formula & case & method & remark & W 4f7/2 XPS peak position on a Fermi-referenced binding-energy scale calibrated with one measured line [eV] & W 4f7/2 binding energy shift relative to the substrate peak [eV] \\
\hline
uncovered (110) face of tungsten & surface W atom (bonded to 10 W, and to O of the adsorbate; 0.2 Å above the adsorbate-free surface's top heavy atom; one of 3 alike) beside intact adsorbed Hf(OMe)4, θ = 0.88 nm⁻² & PBEsol ΔSCF on r²SCAN+rVV10 geometries & its lab check passed, but had no case like this & 31.52 & 0.13 \\